We ran DFT-r2SCAN on a neutral Na vacancy in NaCrSi2O6 (C2/c) (40-atom cell) and found that its average outward displacement of the defect's nearest neighbors is 0.047 angstrom and its greatest distance moved by any host atom is 0.090 angstrom. When phosphorus on the nitrogen site (3-fold site) in KH₈N₃ (C222₁) (1-in-18 replacement) is calculated with DFT-r2SCAN, the theoretical largest energy gap near the Fermi level is 2.618 eV and the theoretical electronic gap between occupied and empty levels is 2.618 eV. When AgAu₂RhSc₄ (R3̄m) is calculated with DFT-PBEsol, the electronic DOS in a window of about ±0.2 eV centered on the Fermi energy is 0.789 states/eV per atom. When the (110) surface of Sn₄AuSb₃ (Pmn2₁) (12.0-Å-thick slab) is calculated with rMS-RPBEl, the EA is 4.2 eV. We ran PET-OMat-S (machine-learned potential) on Co₃Cr (Pm3̄m) and found that its cell volume per atom is 11 Å³/atom. We ran r2SCAN+D3(BJ) on S substituting for Se (6-fold site) in Bi3Se4 (R-3m) (1 in 16) and found that its electronic DOS in a window of about ±0.4 eV centered on the Fermi energy is 0.351 states/eV per atom. When the (110) surface of NiThSi (I4₁md) (5.7-Å-thick slab) is calculated with DFT-HSE06, the electronic DOS in a window of about ±0.2 eV centered on the Fermi energy is 0.587 states/eV per atom. We ran SevenNet-0 (machine-learned potential) on the neutral platinum vacancy (site 3 of 5) in Pt₁₂MnTi₃ (P4/mmm) (32-atom supercell, referenced to the pure elements) and found that its E_f is 1.2 eV. We ran DFT (LDA) on Ba4Ca3MgGe4 (Pm) and found that its theoretical energy band gap is 0.2 eV. When the (110) surface of W₅Ta (C2/m) (6.0-Å-thick slab) is calculated with DFT-HSE06, the electronic DOS in a window of about ±0.2 eV centered on the Fermi energy is 0.586 states/eV per atom. We ran HISS on zirconium on the tungsten site in WTiP₂ (P3̄m1) (1-in-9 replacement) and found that its electronic DOS in a window of about ±0.4 eV centered on the Fermi energy is 0.338 states/eV per atom. We ran mBEEF on La substituting for Ca in CaMnC2O6 (R-3) (1 in 4) and found that its theoretical largest energy gap near the Fermi level is 3.037 eV and its theoretical electronic gap between occupied and empty levels is 0.000 eV.